First-principles data

Formula & Case & Theory & Remark & Result \\
\hline
gaseous PdCl2(tmeda) & name: dichloro(tetramethylethylenediamine)palladium & G0W0@ωB97X-D3(BJ)//ωB97X-D3(BJ) & not checked against measurements & binding energy of occupied level 25, counted from the highest, with levels of like energy grouped 25.3 eV; binding energy of occupied level 26, counted from the highest, with levels of like energy grouped 29.6 eV; binding energy of occupied level 27, counted from the highest, with levels of like energy grouped 30.2 eV \\
gaseous In(MeCp)Me & name: methyl(methylcyclopentadienyl)indium & G0W0@ωB97X-D3(BJ)//ωB97X-D3(BJ) & not checked against measurements & binding energy of occupied level 25, counted from the highest, with levels of like energy grouped 26.6 eV \\
gaseous CoCl2(PH3) & name: dichloro(phosphine)cobalt & G0W0@ωB97X-D3(BJ)//ωB97X-D3(BJ) & not checked against measurements & binding energy of occupied level 25, counted from the highest, with levels of like energy grouped 23.9 eV \\
gaseous NiH(iPr-amd) & name: (N,N'-diisopropylacetamidinato)hydridonickel & G0W0@ωB97X-D3(BJ)//ωB97X-D3(BJ) & not checked against measurements & binding energy of occupied level 25, counted from the highest, with levels of like energy grouped 12.8 eV; binding energy of occupied level 26, counted from the highest, with levels of like energy grouped 13.5 eV; binding energy of occupied level 27, counted from the highest, with levels of like energy grouped 13.6 eV; binding energy of occupied level 28, counted from the highest, with levels of like energy grouped 13.7 eV; binding energy of occupied level 29, counted from the highest, with levels of like energy grouped 13.7 eV; binding energy of occupied level 30, counted from the highest, with levels of like energy grouped 13.7 eV \\
gaseous Mo(acac) & name: (acetylacetonato)molybdenum & G0W0@ωB97X-D3(BJ)//ωB97X-D3(BJ) & not checked against measurements; a ground state's spin is unsure & binding energy of occupied level 25, counted from the highest, with levels of like energy grouped 31.5 eV \\
gaseous HfCl4(py) & name: tetrachloro(pyridine)hafnium & G0W0@ωB97X-D3(BJ)//ωB97X-D3(BJ) & not checked against measurements & binding energy of occupied level 25, counted from the highest, with levels of like energy grouped 26.4 eV; binding energy of occupied level 26, counted from the highest, with levels of like energy grouped 30.4 eV \\